| formula | space group | method | atomic volume [Å³/atom] |
|---|---|---|---|
| InB3N2As2 | P3m1 | rev-vdW-DF2 | 12.6 |